Relaxed structures from a DFT study of the gas-phase silylation CoCl2 + SiH2Cl2 → Co(SiHCl2)Cl + HCl

They can include metastable forms and fragments. Learned potentials proposed many of the starting structures.

A free molecule (3 Cl, 1 Co, 1 H and 1 Si atoms, quartet), relaxed in ωB97X-D3(BJ):
6
pbc="F F F"
Co -0.534 -1.155 0.65
Cl -1.028 -2.753 1.984
Cl -0.553 -0.402 -1.656
Si 0.28 0.897 -0.082
H -0.407 2.187 -0.332
Cl 2.243 1.225 -0.564

A free molecule (3 Cl, 1 Co, 1 H and 1 Si atoms, doublet), relaxed in ωB97X-D3(BJ):
6
pbc="F F F"
Co -0.98 -0.784 0.745
Cl -0.113 -2.245 1.955
Cl -1.691 0.739 -0.801
Si 0.407 0.332 -0.417
H 1.032 -0.058 -1.697
Cl 1.346 2.016 0.215

The reactants' complex (4 Cl, 1 Co, 2 H and 1 Si atoms, quartet), relaxed in ωB97X-D3(BJ):
8
pbc="F F F"
Co 1.102 1.693 0.687
Cl -0.729 2.156 -0.362
Cl 2.922 2.054 1.74
Cl -0.963 -3.074 -0.635
Si -0.801 -1.049 -0.494
H -1.902 -0.537 0.326
H -0.62 -0.49 -1.836
Cl 0.99 -0.753 0.572

The reactants' complex (4 Cl, 1 Co, 2 H and 1 Si atoms, quartet), relaxed in ωB97X-D3(BJ):
8
pbc="F F F"
Co 0.939 -0.04 1.43
Cl 1.041 -1.617 2.881
Cl 1.567 1.918 0.747
Cl -1.561 0.207 0.726
Si -0.769 0.035 -1.172
H -0.382 1.353 -1.683
H -1.734 -0.701 -2.003
Cl 0.898 -1.155 -0.926
